Al-site Ru at the [11̄0] symmetric tilt Σ3 (111) grain boundary in CsCl-type RuAl, substituting on the most compressed Al site, one antisite atom per 0.62 nm² / DFT (r2SCAN) (remark: not checked against measurements) / energy change on moving the solute from a substitutional site in bulk RuAl to the segregation site: 0.09 eV